First-principles data

We ran PBE on ZrHfSO$_3$ in #38 (remark: doubtful: the cell and its end members may not have kept one structure) and found that its mixing energy relative to HfZrO$_4$ and HfZrS$_4$ in the Cmmm structure is 88.09 meV atom⁻¹.